coincidence interface of tetragonal MoSi2(110) with N-terminated WC-type TaN(0001), matched at 4:9 surface cells, rotated by 0.1°, TaN strained by 2.8% and 2.5%
functional: PBEsol
remark: not checked against measurements; an idealized interface
energy per unit area to cleave the MoSi2 just behind its interfacial layer: 4.35 J/m2

single ruthenium atom on the (100) face of palladium
functional: RPBE
remark: the same calculation in r2SCAN+rVV10 missed its lab check on metal adatoms; the slab's magnetism may be an artefact
Ead, free-atom reference (negative for exothermic adsorption): -4.157 eV

monoclinic HfO2(-111) hydroxylated to 2.3 OH/nm² at terminal sites and 2.3 OH/nm² at bridging sites, reaction O-H* + Hf(NMe2)4 → O-Hf(NMe2)3* + HNMe2 (Hf(NMe2)4 = tetrakis(dimethylamido)hafnium), 1.31 nm² cell, gas at 10 Pa
functional: transition-state theory on HSE06-D3(BJ)//r2SCAN+rVV10
remark: r2SCAN+rVV10 missed its lab check on sticking probabilities
Arrhenius activation energy for reaction from the adsorbed state (250 °C): 0.20 eV
log10 of the surface reaction rate constant relative to the adsorbed state, k in s⁻¹, T = 250 °C: 10.8
log kb (base 10, backward reaction, s⁻¹) at 250 °C: 11.0
base-10 logarithm of the reactive sticking coefficient, 250 °C: 0.0

polar Pca2₁ phase of HfO2 with 3.12 cat.% Ca and compensating vacancies on 1.56% of O sites, clamped to the polar phase's (111) plane at +1% biaxial strain, in its own lowest orientation, one quasi-random Hf31CaO63 cell
functional: PBEsol
remark: not checked against measurements
ΔE vs. polar Pca21 film: 0.0 meV per formula unit

elementary step CH3I* + * → CH3* + I* on CoSi2(111) with Si termination
functional: r2SCAN+rVV10//rev-vdW-DF2
remark: the same calculation in rev-vdW-DF2 missed its lab check
energy barrier for the surface reaction from the adsorbed initial state: 0.77 eV
transition-state energy referenced to the vapour-phase reactant: 0.11 eV

oxygen vacancy (V_O) in a-InGaZnO4, 168-atom sample no. 6
functional: HSE06 + transition-state theory with r2SCAN prefactors
remark: a learned potential made the glass; not checked against measurements
Ea(D) of the defect (q = +2, 100–400 °C): 1.36 eV
common logarithm of the pre-exponential diffusion constant D₀ in cm² s⁻¹, charge state +2, 100 to 400 °C: -1.3

hexafluoroacetylacetone (enol) adsorbed on Ge(100)-(2×1), with one H on each dimer atom, coverage 0.78 per nm², intact
functional: RPBE-D3//r2SCAN+rVV10
remark: not checked against measurements
adsorption energy (negative if bound): -0.26 eV

the first intermediate in the aqueous cleavage of the Si-N bond of SiF3-N(SiH3)2 (a cluster model of silicon nitride) by F⁻, 3 further explicit waters, etchant at 1 mol/L, associative path; at this point: adduct
functional: ωB97M-V/SMD//B3LYP-D4
Wiberg bond order (WBO) of the silicon–nitrogen bond to the leaving group: 0.73
IAO atomic charge at the Si centre: 1.99 e
partial charge on the leaving nitrogen from intrinsic atomic orbital analysis: -1.34 e

amorphous SiO2 with 4.1 OH per nm², N atom (in C7H11NZr; bonded to 2 C and Zr; accepting an H bond from O) of the adsorbed product of the step O-H* + O-Zr(C5H5)(NMe2)2* → (O)2Zr(C5H5)(NMe2)* + HNMe2 (earlier: ZrCp(NMe2)3 binds at O-H and loses NMe2 as HNMe2), coverage 0.69 per nm²
functional: r2SCAN on r2SCAN+rVV10 geometries
remark: one small patch, and a learned potential made the glass; the surface is metastable, as it has a lower form; the product may have lower forms
initial-state Bader charge of N (no core hole): -1.29 e
atoms-in-molecules (AIM) charge on N with the core vacancy present and its charge counted: -1.21 e
adsorbate Bader electron gain in the core-hole state (overstates charge transfer): 0.19

clean W(110) versus β-Si3N4(0001) with surface densities of 6.0 nm⁻² OH and 6.0 nm⁻² NH, initial uptake of tetrakis(dimethylamido)hafnium after the inhibitor butanal (100 Pa; a layer with a one-molecule gap in each cell wherever it stays), precursor at 10 Pa
functional: transition-state theory on optB88-vdW//r2SCAN+rVV10 (no better than guessing on published processes)
remark: r2SCAN+rVV10 missed its lab check on sticking probabilities; first steps on ideal surfaces, not a film's selectivity; the limits are for a further step that takes 1 s or no time; the slab has a lower form; this approach missed its lab check on selectivity; uptake on W(110) may be too high
lower limit of log10(uptake rate on W(110) / uptake rate on hydroxylated Si3N4) at 150 °C: -5.0
lower limit of log10(uptake rate on W(110) / uptake rate on hydroxylated Si3N4) at 250 °C: -6.1
lower limit of log10(uptake rate on W(110) / uptake rate on hydroxylated Si3N4) at 350 °C: -6.8
upper limit of the base-10 logarithm of the rate of uptake on W(110) relative to that on hydroxylated Si3N4 at 150 °C: -2.7
upper limit of the base-10 logarithm of the rate of uptake on W(110) relative to that on hydroxylated Si3N4 at 250 °C: -4.3
upper limit of the base-10 logarithm of the rate of uptake on W(110) relative to that on hydroxylated Si3N4 at 350 °C: -5.3

Mo in Im-3m, No. 229, under a constant hydrostatic pressure of 8 GPa, in tension along [111], other stresses relaxed, stress and strain counted from the hydrostatic state
functional: r²SCAN
min. Mo-Mo distance at max. stress (neighbors defined at zero strain): 2.63 angstrom
d_max(Mo–Mo) at peak stress over the neighbour pairs of the undeformed lattice: 3.38 angstrom

bare (0001) face of cobalt, tricarbonyl(2,3-dimethylbutadiene)ruthenium adsorbed, 0.84 nm² cell
functional: optB88-vdW//r2SCAN+rVV10
remark: not checked against measurements
adsorption energy for molecular (undissociated) adsorption, negative if favorable: -2.42 eV

amorphous In-Ga-Zn-O (In:Ga:Zn = 3:1:1), O atom (neighbours In at 2.06 Å (which has 7 O), In at 2.09 Å (6 O), In at 2.15 Å (5 O)), defect-free, quenched sample 1, 1 eV broadening, energy scale calibrated to ZnO's measured peak
functional: r2SCAN with a full core hole
remark: such values missed their lab check; a learned potential made the glass
oxygen K-edge XAS onset (0.25 Mb cross-section threshold): 531.01 eV
O K-edge absorption centroid position in the 528–548 eV window: 538.28 eV
O K-edge NEXAFS peak position (1st of 3): 532.9 eV
O K-edge NEXAFS peak energy (2nd peak out of 3): 537.9 eV
position of the 3rd of 3 oxygen K-edge X-ray absorption peaks: 540.5 eV

alpha-Al2BaGe2, r2SCAN structure, axes b < a < c
functional: r2SCAN with spin–orbit coupling
remark: its Fermi surface is small, so slight doping could change this greatly
product of bulk resistivity and electron mean free path for current along a, with constant mean free path: 313 ×10⁻¹⁶ Ω m²
b-axis ρ₀λ figure of merit in the constant-mean-free-path approximation: 175 ×10⁻¹⁶ Ω m²
resistivity–mean free path product for transport along c, constant-λ approximation: 657 ×10⁻¹⁶ Ω m²
resistivity × mean free path (constant MFP, based on direction-averaged conductivity): 287 ×10⁻¹⁶ Ω m²

AlNi in Pm-3m, No. 221, freestanding 3.04 nm (110) film, 15 atomic layers
functional: r²SCAN
remark: not checked against measurements
per-atom excess energy E_exc vs. bulk (0 K): 0.086 eV/atom
(E − E_bulk)/A at 0 K (A the nominal surface area): 1.78 J/m2

gas-phase dissociative ionization e⁻ + Ga(CH2tBu)Cl2 → Ga(CH2tBu)Cl + Cl⁺ + 2 e⁻
functional: B2GP-PLYP-D3(BJ)//ωB97X-D3(BJ)
remark: not checked against measurements
thermochemical onset at 0 K: 17.23 eV

gaseous SiHF3, name: trifluorosilane
functional: CCSD(T)//ωB97X-D3(BJ)
remark: the ion is at best metastable
adiabatic electron affinity: -0.86 eV

CsCl-type RuAl Σ3 (112)[1-10] symmetric tilt boundary with Cl replacing Al, 4.59 solutes per nm² of boundary
functional: LAK + Landauer transport
remark: the same calculation in r2SCAN missed its lab check on pure metals' clean boundaries; may not be converged
RA_doped − RA_clean: 0.767 fΩ m²
specific resistance: 1.46 fΩ m²
mean reflection coefficient for electrons: 66.6 %
Landauer–Büttiker conductance per unit area: 0.4553 ×10¹⁵ S/m²

free-standing (001) slab of tetragonal (P42/nmc) ZrO2 with 6 cation layers, indexed on a 3.6 × 3.6 × 5.2 Å cell, with 1 HCl taken up on each face per 26 Å² cell
functional: r2SCAN+rVV10
remark: not checked against measurements; the film left that phase as it relaxed, and what it became depends on the search
Δd_1,2/d_bulk (cation layers counted from the surface, average of both surfaces): 3.3 %
Δd_2,3/d_bulk (cation layers counted from the surface, average of both surfaces): 3.1 %
Δd_3,4/d_bulk (cation layers counted from the surface, average of both surfaces): 3.2 %

amorphous Al2O3 with 7.2 OH per nm², reaction Mo(MeCp)(CO)2(NO) → Mo(MeCp)(CO)(NO)* + CO (Mo(MeCp)(CO)2(NO) = dicarbonyl(methylcyclopentadienyl)(nitrosyl)molybdenum) at a full inhibitor layer of acetylacetone (enol) (bound by Hacac + OH* → C5H7O2* + H2O; 3.6 per nm²), 1.11 nm² cell, gas at 10 Pa
functional: transition-state theory on r2SCAN+rVV10
remark: not checked against measurements; a surface atom is drawn up, over an unknown barrier; an unconfirmed saddle; one patch of a glass that a learned potential made; the slab has a lower form; with estimated vibrations
common logarithm of the net per-site reaction rate in s⁻¹ at 150 °C, competition from other reactions ignored: -26.1
common logarithm of the net per-site reaction rate in s⁻¹ at 250 °C, competition from other reactions ignored: -21.6
common logarithm of the net per-site reaction rate in s⁻¹ at 350 °C, competition from other reactions ignored: -18.5

Ga-doped wurtzite AlN with Ga on 66.7% of cation sites, stress-free, one quasi-random Ga32Al16N48 cell, single domain
functional: PBEsol
remark: not checked against measurements
C11: 354 GPa
C12: 131 GPa
C13: 96 GPa
C33: 381 GPa
C44: 96 GPa

TiN/Al0.67Sc0.33N/TiN stack in short circuit ((0001)-oriented wurtzite film, Ti-terminated (111) electrodes), 8 cation planes thick, ordered alloy with zigzag chains of the rarer cation, rock-salt TiN strained to fit the film, single domain, with 1/3 N added for each outermost cation at its top interface, polarized away from the top interface
functional: r2SCAN+rVV10
remark: not checked against measurements; the electrode is strained by up to 5.6%; an interface reacted; carriers spilled into the film in r2SCAN+rVV10, so barriers and fields reflect a pinned band edge, not the interface
change in the top electron barrier on going from the stoichiometric to the off-stoichiometric interface: -1.12 eV

cyclo[CH2CH2CH2CHCH] adsorbed on Si-terminated ZrSi2(021) (axes c < a < b)
functional: rev-vdW-DF2
minimum adsorbate–surface C–Si distance: 1.98 angstrom
maximum C-C bond length within the adsorbate: 1.60 angstrom

AlCl3 adsorbed on GaN(0001), with three Cl for every four top Ga atoms, coverage 0.95 per nm², intact
functional: HSE06-D3//r2SCAN+rVV10
remark: not checked against measurements; the slab has an unscreened polarization field; counts from the monomer, though the vapour can be largely dimers
adsorption energy (negative if bound): -0.70 eV